First-principles data

crystal  functional  valence band offset of RuSi with respect to AgScO2 [eV]  conduction band offset of RuSi with respect to AgScO2 [eV]
RuSi (100) (P213) on top of AgScO2 (01-12) (R-3m)  r²SCAN+rVV10 with HSE06 band edges  1.80  -1.03